## ordered Sn₀.₃₇₅Si₀.₁₂₅Ge₀.₅ [P4̄3m]
revPBE results
DOS near EF (about ±0.4 eV): 0.050 states/eV per atom

## A15 Nb₃Ga, antimony-on-gallium substitution (SbGa), 1 in every 8 substituted
PW91 results
DOS near EF (about ±0.4 eV): 1.196 states/eV per atom

## C5 Ti8 [R3̄m], oxygen-on-carbon substitution (OC) (site 2 of 3), 1 in every 10 substituted
vdW-DF2 results
DOS near EF (about ±0.4 eV): 0.501 states/eV per atom

## Mo2 Ta1 W3 [Cm], zirconium-on-tantalum substitution (ZrTa), x_Zr = 16.7%
r²SCAN results
remark: doubtful: the average over energy may be far from the value at the Fermi level itself, and can even change the other way
DOS near EF (about ±0.4 eV): 0.436 states/eV per atom

## Hf3SSe2Te3 [P3m1], neutral Se vacancy (site 1 of 2), 36-atom cell
r2SCAN+D3(BJ) results
DOS near EF (about ±0.4 eV): 0.278 states/eV per atom

## Sn3Si5 [P1]
LDA results
DOS near EF (about ±0.4 eV): 0.178 states/eV per atom

## Ba1 Li2 Si1 [Pmmn], neutral interstitial barium (Baᵢ), 32 atoms per supercell
PBE results
DOS near EF (about ±0.4 eV): 0.307 states/eV per atom

## O4 Ta1 W1 [P4̄2₁m], nitrogen-on-oxygen substitution (NO) (next to 2 Ta and 1 W), 1 in every 16 substituted
PBE results
DOS near EF (about ±0.4 eV): 0.377 states/eV per atom

## IrAl3 [P63/mmc], Zn substituting for Al (3-fold site), 16.7% Zn
LAK results
DOS near EF (about ±0.4 eV): 0.137 states/eV per atom

## Al1 Co2 Ti1 [P4/mmm], iron-on-aluminum substitution (FeAl), x_Fe = 25%
LAK results
remark: doubtful
DOS near EF (about ±0.4 eV): 0.315 states/eV per atom
spin polarisation of the electronic states near the Fermi level: 82.66 %
net magnetic moment of the simulation cell (spin only): 8.955 μ_B
maximum site-projected spin moment: 3.202 μ_B

## ScCo2Si2 [I4/mmm], Ni substituting for Co, 1 in 10
PBE results
DOS near EF (about ±0.4 eV): 0.561 states/eV per atom

## lanthanum hexaboride (LaB₆) [Pm3̄m]
r2SCAN+rVV10 results
DOS near EF (about ±0.4 eV): 0.121 states/eV per atom